Calculated properties

r2SCAN on r2SCAN+rVV10 geometries predicts that a freestanding anatase-phase (I41/amd) TiO₂ nanosheet with (100) faces and 8 cation layers (2×1 slab, coverage of 10 H₂O per 72 Å² on each face) (remark: not checked against measurements; these methods wrongly put other TiO2 phases below rutile) has an energy relative to bulk rutile (P42/mnm) and isolated H₂O at 0 K of -302.6 meV per cation and a bulk energy difference ΔE (parent crystal minus P42/mnm rutile) of -42.5 meV per cation.